* MnFe (P4/mmm): LAK (remark: doubtful) mixing enthalpy (reference states: Fe and Mn, both in space group Fm-3m) -30.12 meV per atom
* AuInSnZr (Pmmm): r²SCAN intrinsic resistivity at 300 K 25 uOhm cm
* C4Si2Ti3V3 (P3m1), on the lattice of Ti3Ta3C4Si2: HSE calculated E_gap 0.0 eV
* Ca3GeO5 (P-43m), on the lattice of Sr3GeO5: GGA-PBEsol (remark: without LO-TO splitting) highest Γ-point phonon frequency 673 cm⁻¹
* Ga2GeMgN4 (Pm): HSE calculated E_gap 2.9 eV
* CaFH2Rb (P4/mmm): r²SCAN V/N 18 Å³ per atom
* Ag3Cu (P63/mmc), on the lattice of Pt3Cu: HSEsol+SOC calculated E_gap 0.0 eV
* Br2ClF6K3 (C2/m): GGA-PBEsol formation enthalpy -1.8 eV per atom
* Ag2MnPbTe4 (I-42m): r²SCAN (remark: without LO-TO splitting) highest Γ-point phonon frequency 203 cm⁻¹
* Au3KNa2PSb (R3m), +0.8% biaxial strain in the (0001) plane: GGA-PBEsol (remark: without LO-TO splitting) highest Γ-point phonon frequency 330 cm⁻¹
* Ta2WB6 (R-3m): N12 density of electronic states g(E) within roughly 0.4 eV on either side of the Fermi level 0.387 states/eV per atom, highest zone-center phonon frequency of the computed cell 784.5 cm⁻¹
* AsAuCs2 (Cmcm): r²SCAN unit-cell parameter a 11.14 Å, cell length b 7.818 Å, c-axis lattice parameter 6.797 Å, crystallographic density Dx 6.035 g/cm^3, mean nearest-neighbor separation 3.099 Å, shortest Au–neighbor distance in the first coordination shell 2.502 Å